DFT results

YMoO3 (space group Pnma) / HSE06 hybrid DFT (remark: not the ground state) / volume 12.2 Å³ per atom
Ba2Mg3In4Al (space group P-4m2) / r2SCAN+rVV10+SOC / density of states within about 0.4 eV of the Fermi level 0.412 states/eV per atom